At the PBEsol level, the (100) surface of Cs2MnF2Cl4 (I4/mmm) (13.8 Å film) shows a total magnetic moment per atom of 0.3 Bohr magnetons per atom. According to HSE06, the (010) surface of Ga2AlBAs4 (Cm) (9.6 Å film) has a specific surface energy of 0.6 J m⁻².